Crystal & Space group & Case & Method & Density of states within about 0.4 eV of the Fermi level [states/eV per atom] \\
\hline
Ga$_{3}$Al$_{5}$N$_{7}$As & P3m1, #156 & - & r2SCAN meta-GGA & 0.066 \\
LaOs4As12 & Im-3 & at 3 GPa & DFT (PBEsol) & 0.545 \\
NiPtZn10 & Imm2 & - & DFT (PBEsol) & 0.281 \\
HfTi$_{4}$Se$_{5}$Te$_{5}$ & P3m1, #156 & - & HSE06 hybrid DFT & 0.281 \\